Within AM05, Sn6Te4Se [C2, No. 5] (remark: doubtful: it includes the strain energy of another functional's geometry) is found to have a formation energy referenced to the C2/m phases of Sn6Se5 and Sn6Te5 of 0.512 meV/atom.